DFT results

A C atom (in C2H5; bonded to 3 H and C) of reacted AlEt3 (split into C4H10AlF (with F from the slab, on F) and C2H5 (on Si)) on β-Si3N4(0001) with 6.0 F and 6.0 NH per nm² (surface coverage 0.67 nm⁻²) was studied in r²SCAN+rVV10 (remark: other products may be lower), where its length of the shortest carbon–hydrogen bond equals 1.09 Å, its largest bonded C–H distance equals 1.10 Å, its bond distance R(C–C) equals 1.53 Å and its vertical distance above the highest heavy atom of the adsorbate-free surface equals 1.1 Å.